Computed values

Ag2Au4In in I4/mmm / r²SCAN / number of electrons in occupied 5p states per In atom: 2.1 / normalized first moment of the occupied In 5p projected density of states about EF: -3.74 eV
FePd3Al4 in P4/mmm / r²SCAN / number of electrons in occupied 3d states per Fe atom: 7.1 / normalized first moment of the occupied Fe 3d projected density of states about EF: -1.69 eV / number of electrons in occupied 4d states per Pd atom: 9.4 / normalized first moment of the occupied Pd 4d projected density of states about EF: -4.14 eV / number of electrons in occupied 3p states per Al atom: 2.2 / normalized first moment of the occupied Al 3p projected density of states about EF: -4.23 eV
Ag2AuGa2 in C2/c / r²SCAN / number of electrons in occupied 4p states per Ga atom: 2.3 / normalized first moment of the occupied Ga 4p projected density of states about EF: -3.82 eV
Y2HfRh3 in P-3m1 / r²SCAN / number of electrons in occupied 4d states per Y atom: 2.1 / normalized first moment of the occupied Y 4d projected density of states about EF: -2.87 eV / number of electrons in occupied 5d states per Hf atom: 2.7 / normalized first moment of the occupied Hf 5d projected density of states about EF: -2.84 eV / number of electrons in occupied 4d states per Rh atom: 8.4 / normalized first moment of the occupied Rh 4d projected density of states about EF: -2.81 eV
CsTcHCl6 in Cm / r2SCAN+rVV10 / number of electrons in occupied 5p states per Cs atom: 6.0 / occupied Cs 5p band centre relative to the VBM: -6.49 eV / number of electrons in occupied 4d states per Tc atom: 5.1 / occupied Tc 4d band centre relative to the VBM: -2.87 eV / number of electrons in occupied 1s states per H atom: 0.5 / occupied H 1s band centre relative to the VBM: -6.60 eV
Au3HfTe4 in P-43m / r2SCAN+rVV10 / number of electrons in occupied 5p states per Te atom: 4.3 / normalized first moment of the occupied Te 5p projected density of states about EF: -2.87 eV
VCr4Ga in C2/m / r²SCAN / number of electrons in occupied 4p states per Ga atom: 2.6 / normalized first moment of the occupied Ga 4p projected density of states about EF: -3.09 eV
FeNi5Ir2 in Pbam / r²SCAN / number of electrons in occupied 3d states per Fe atom: 6.5 / normalized first moment of the occupied Fe 3d projected density of states about EF: -3.45 eV / number of electrons in occupied 3d states per Ni atom: 8.7 / normalized first moment of the occupied Ni 3d projected density of states about EF: -2.29 eV / number of electrons in occupied 5d states per Ir atom: 8.1 / normalized first moment of the occupied Ir 5d projected density of states about EF: -3.29 eV
La3AsN in C2/m / r2SCAN+rVV10 / number of electrons in occupied 4p states per As atom: 3.7 / normalized first moment of the occupied As 4p projected density of states about EF: -2.70 eV / number of electrons in occupied 2p states per N atom: 3.8 / normalized first moment of the occupied N 2p projected density of states about EF: -3.17 eV
Cs5As2Cl2 in Cmce / r2SCAN+rVV10 / number of electrons in occupied 3p states per Cl atom: 5.8 / occupied Cl 3p band centre relative to the VBM: -4.53 eV
KHfS2F in P2_1/m / r²SCAN / number of electrons in occupied 3p states per K atom: 6.0 / occupied K 3p band centre relative to the VBM: -12.53 eV / number of electrons in occupied 5d states per Hf atom: 2.3 / occupied Hf 5d band centre relative to the VBM: -3.44 eV / number of electrons in occupied 3p states per S atom: 4.8 / occupied S 3p band centre relative to the VBM: -1.70 eV
C12H12Cl2CoN2 in P-1 / r2SCAN+rVV10 / number of electrons in occupied 2p states per C atom: 2.8 / occupied C 2p band centre relative to the VBM: -5.56 eV / number of electrons in occupied 3p states per Cl atom: 5.7 / occupied Cl 3p band centre relative to the VBM: -2.33 eV
CaTaNbIr2 in I-4m2 / r²SCAN / number of electrons in occupied 5d states per Ta atom: 4.0 / normalized first moment of the occupied Ta 5d projected density of states about EF: -2.98 eV / number of electrons in occupied 4d states per Nb atom: 4.3 / normalized first moment of the occupied Nb 4d projected density of states about EF: -2.95 eV / number of electrons in occupied 5d states per Ir atom: 7.9 / normalized first moment of the occupied Ir 5d projected density of states about EF: -3.80 eV
Th3P4-type Nd3S4 / r²SCAN / number of electrons in occupied 5d states per Nd atom: 2.0 / number of electrons in occupied 3p states per S atom: 4.7 / normalized first moment of the occupied S 3p projected density of states about EF: -4.79 eV
CrPt4CuGa2 in P4/mmm / r²SCAN / number of electrons in occupied 3d states per Cr atom: 4.9 / normalized first moment of the occupied Cr 3d projected density of states about EF: -2.01 eV / number of electrons in occupied 5d states per Pt atom: 9.0 / normalized first moment of the occupied Pt 5d projected density of states about EF: -3.82 eV / number of electrons in occupied 3d states per Cu atom: 9.7 / normalized first moment of the occupied Cu 3d projected density of states about EF: -2.63 eV
KGdGe2O6 in C2/c / r²SCAN / number of electrons in occupied 3p states per K atom: 6.0 / occupied K 3p band centre relative to the VBM: -10.95 eV / number of electrons in occupied 5d states per Gd atom: 1.2 / occupied Gd 5d band centre relative to the VBM: -2.35 eV / number of electrons in occupied 4f states per Gd atom: 7.1 / occupied Gd 4f band centre relative to the VBM: -1.73 eV
Y3Zn4Si4 in Immm / r²SCAN / number of electrons in occupied 4d states per Y atom: 2.4 / normalized first moment of the occupied Y 4d projected density of states about EF: -2.56 eV / number of electrons in occupied 3d states per Zn atom: 9.9 / normalized first moment of the occupied Zn 3d projected density of states about EF: -8.14 eV / number of electrons in occupied 3p states per Si atom: 3.6 / normalized first moment of the occupied Si 3p projected density of states about EF: -3.50 eV
K2SnSbH in P2_1/m / r2SCAN+rVV10 / number of electrons in occupied 5s states per Sb atom: 1.7 / occupied Sb 5s band centre relative to the VBM: -8.74 eV / number of electrons in occupied 5p states per Sb atom: 4.0 / occupied Sb 5p band centre relative to the VBM: -1.76 eV / number of electrons in occupied 1s states per H atom: 1.2 / occupied H 1s band centre relative to the VBM: -4.81 eV
Ba2Zn2Ga in C2/m / r²SCAN / number of electrons in occupied 4p states per Ga atom: 3.4 / normalized first moment of the occupied Ga 4p projected density of states about EF: -1.57 eV
Bi2InCrO6 in P2_1/c / r2SCAN+U / number of electrons in occupied 5p states per In atom: 0.7 / occupied In 5p band centre relative to the VBM: -4.81 eV / number of electrons in occupied 3d states per Cr atom: 4.1 / occupied Cr 3d band centre relative to the VBM: -2.44 eV / number of electrons in occupied 2p states per O atom: 5.0 / occupied O 2p band centre relative to the VBM: -3.34 eV
Zr2TaMo in P4mm / r²SCAN / number of electrons in occupied 4d states per Zr atom: 3.1 / normalized first moment of the occupied Zr 4d projected density of states about EF: -1.47 eV / number of electrons in occupied 5d states per Ta atom: 3.9 / normalized first moment of the occupied Ta 5d projected density of states about EF: -1.90 eV / number of electrons in occupied 4d states per Mo atom: 5.4 / normalized first moment of the occupied Mo 4d projected density of states about EF: -1.90 eV
Ca3Fe2Sn7 in Cmmm / r²SCAN / number of electrons in occupied 3d states per Fe atom: 6.9 / normalized first moment of the occupied Fe 3d projected density of states about EF: -2.55 eV / number of electrons in occupied 5s states per Sn atom: 1.6 / normalized first moment of the occupied Sn 5s projected density of states about EF: -7.37 eV / number of electrons in occupied 5p states per Sn atom: 3.0 / normalized first moment of the occupied Sn 5p projected density of states about EF: -2.75 eV
YPt4Zn2Al in R-3m / r²SCAN / number of electrons in occupied 3p states per Al atom: 2.4 / normalized first moment of the occupied Al 3p projected density of states about EF: -4.95 eV
La2BiO5 in C2 / r²SCAN / number of electrons in occupied 5d states per La atom: 1.1 / occupied La 5d band centre relative to the VBM: -2.20 eV / number of electrons in occupied 4f states per La atom: 0.2 / occupied La 4f band centre relative to the VBM: -1.22 eV / number of electrons in occupied 6s states per Bi atom: 1.4 / occupied Bi 6s band centre relative to the VBM: -8.45 eV